DFT results

1. Hf3ZrPd4Ge4 (space group Cm), -0.5% uniaxial strain along [100]: PET-OMat-S (machine-learned potential) strain energy 0.199 meV atom⁻¹, uniaxial stress (+ tensile, − compressive) -0.685 GPa
2. okayamalite (Ca$_2$B$_2$SiO$_7$), +1% strain applied along the [100] axis: vdW-DF3-opt2 calculated band gap 5.77 eV
3. Cd2Be3Se5 (space group I-4m2): revTPSS (remark: doubtful: it includes the strain energy of another functional's geometry) E$_{form}$ -0.65 eV/atom
4. GaSiGe$_2$C$_3$N (space group Pm): r²SCAN+D3(BJ)-ATM hole conductivity effective mass (directional harmonic mean) 0.549 mₑ
5. LaFCl2 (space group R3m): rev-vdW-DF2 V/N 23.7 Å3/atom
6. Cr$_2$N (space group Pbcn): PET-OMat-S (machine-learned potential) B$_0$ 249 GPa; vs experimental value: Cr2N (P-31m): bulk modulus = 275 GPa
7. C$_2$H$_3$InClN (space group P2$_1$/m), at p = 0.5 GPa: optB88-vdW hole conductivity effective mass (directional harmonic mean) 0.114 mₑ
8. BaAl$_2$ZrO$_6$ (space group P2$_1$/c), biaxial ε$_∥$ = +2.4%, (001) plane: r²SCAN m$_e$* 0.50 mₑ
9. CdV2S6 (space group C2/m): rev-vdW-DF2 average Cd-site bond length (6 nearest neighbors) 2.707 angstrom
10. FeCu$_3$F$_7$ (space group Cmmm): r²SCAN ρ$_{calc}$ 4.866 g/cc, avg. NN distance r$_{NN}$ 1.963 angstrom, length of lattice vector a 6.615 angstrom, lattice parameter b 10.17 angstrom, lattice parameter c 3.849 angstrom, mean first-shell distance ⟨R⟩ for the Cu site 2.249 angstrom
11. Al$_2$GeSe (space group I-42d), at p = 4 GPa: GGA-PBEsol V/N 22.4 Å3/atom
12. InAl$_2$PSb$_2$ (space group Cm): GGA-PBEsol V/N 27.5 Å3/atom
13. K2TiBr4I2 (space group C2/m): SCAN (remark: doubtful) m$_e$* 2.02 mₑ
14. Hf$_2$Pd$_3$Au$_4$ (space group C2/m), +1.6% strain applied along the [010] axis: GGA-PBEsol V/N 16.6 Å3/atom
15. V$_2$P (space group Pnma): AM05 (remark: doubtful: it includes the strain energy of another functional's geometry) E$_{form}$ -0.89 eV/atom
16. CoAu6 (space group R-3m): GGA-PBEsol electronic density of states near the Fermi level (within about 0.2 eV) 0.595 states/eV per atom, degree of spin polarisation around E$_F$ -52.44 %, largest local magnetic moment (spin contribution) 1.814 μB
17. ordered Zr$_{0.5}$Ti$_{0.5}$Te$_2$ (space group P2/m), +1% strain applied along the [001] axis: LDA electronic density of states near the Fermi level (within about 0.2 eV) 0.383 states/eV per atom, strain energy 0.718 meV atom⁻¹, uniaxial stress (+ tensile, − compressive) 0.823 GPa
18. tetragonal U$_3$Si, biaxial ε$_∥$ = +2.4%, (100) plane: r²SCAN lattice parameter c 8.740 angstrom, ρ$_{calc}$ 15.74 g/cc, avg. NN distance r$_{NN}$ 2.881 angstrom, shortest U–X distance (X in the first shell) 2.862 angstrom, longest U bond length in the first coordination shell 3.235 angstrom, lattice strain perpendicular to the (100) planes -1.327 %; vs experimental value: unstrained U3Si (I4/mcm): density = 15.3 g/cm³ (298 K); unstrained U3Si (U3Si type, body-centered tetragonal, I4/mcm): a = 6.029, c = 8.697 Å
19. CuHg2InS4 (space group Cm): HSE06 (remark: doubtful: it includes the strain energy of another functional's geometry) E$_{form}$ -0.39 eV/atom
20. SrAg$_2$GeS$_2$Se$_2$ (space group P1), biaxial ε$_∥$ = -1%, (010) plane: r²SCAN lattice strain perpendicular to the (010) planes 1.578 %
21. C4H5N3O2 (space group P1), +1.5% uniaxial strain along [100]: r²SCAN+D3(BJ) hole conductivity effective mass (directional harmonic mean) 1.514 mₑ, strain energy 0.000 meV atom⁻¹, uniaxial stress (+ tensile, − compressive) -0.017 GPa
22. Sc3PtZn2 (space group P-3m1): PET-OMat-S (machine-learned potential) (remark: without LO-TO splitting) highest-frequency Γ mode without LO–TO splitting 236 cm^-1
23. K4Zn4As2BiSb (space group I4mm): PET-MAD-S 1.6 (machine-learned potential) B$_0$ 26 GPa
24. Ti$_5$Mo$_4$ (space group P-3m1), (10-10) plane strained biaxially by +2.4%, remaining dimensions unchanged: EAM (force field) strain energy 20.77 meV atom⁻¹, mean biaxial stress (tension positive) 7.905 GPa
25. Cr$_3$NbHf$_2$N$_6$ (space group P3m1): PBEsol+DMFT largest persistent d-electron local moment in the paramagnet 2.490 μB, instantaneous d-shell moment (maximum over sites) 2.810 μB
26. 1T-PtS2 (space group P-3m1), +3.38% shear strain between [1-100] and [0001]: PET-OMat-S+D3(BJ) (machine-learned potential) (remark: doubtful: it relaxed to a cell whose proportions differ from the given one's by over 8%) strain energy 2.466 meV atom⁻¹, shearing stress 1.350 GPa
27. Y4Sn5Ge (space group C2/m): r²SCAN electronic density of states near the Fermi level (within about 0.2 eV) 0.450 states/eV per atom
28. Hf$_2$MnNi$_2$ (space group Immm): GGA-PBEsol V/N 14.9 Å3/atom
29. La$_6$LuSe$_8$ (space group Fm-3m): GGA-PBEsol V/N 28.5 Å3/atom
30. Y3SiN (space group Pm-3m): r²SCAN (remark: doubtful: two programs disagree under PBEsol) ρ$_{calc}$ 4.965 g/cc, avg. NN distance r$_{NN}$ 2.540 angstrom, average Si-site bond length (12 nearest neighbors) 3.318 angstrom
31. Na2H11PO8 (space group Pmn21), -1.5% uniaxial strain along [100]: HSE06+D3(BJ) calculated direct gap E$_g$,dir 7.300 eV
32. Ru$_3$CoCu$_6$Al$_2$ (space group Cm): PET-OMat-S (machine-learned potential) (remark: without LO-TO splitting) highest-frequency Γ mode without LO–TO splitting 327 cm^-1